First-principles data

According to r2SCAN, diffusion of the pair of substitutional W and a vacancy on Ni sites along the (110) twin boundary in MnP-type NiSi (remark: not checked against measurements) has a ΔE_seg (reference: same defect in bulk NiSi, negative = segregation favored) of -1.00 eV.